DFT results

## CH3 adsorbed on the η2-phase CuAl (001) surface, Al/Cu-terminated, in the b < c < a cell setting, 1.23 nm² cell
RPBE//rev-vdW-DF2 results
remark: not checked against measurements
E_ads per adsorbate at 0.8 nm⁻² (average, negative = bound): -2.09 eV
E_ads per adsorbate at 4.1 nm⁻² (average, negative = bound): -2.00 eV
E_ads per adsorbate at 5.7 nm⁻² (average, negative = bound): -1.85 eV
E_ads per adsorbate at 8.1 nm⁻² (average, negative = bound): -1.66 eV
E_ads per adsorbate at 8.9 nm⁻² (average, negative = bound): -1.44 eV